Simulation summary

- Nb4N3 (space group I4/mmm), Cr migration by the vacancy mechanism, on Nb's site, paired with a vacancy of Nb: r2SCAN Bader charge of Cr (at the transition state) 1.16 e, magnetic moment of Cr (at the transition state) 2.15 μB, relaxation volume (at the transition state) -6.8 Å³, shortest Cr-N distance (at the transition state) 2.06 Å, shortest Cr-Nb distance (at the transition state) 2.54 Å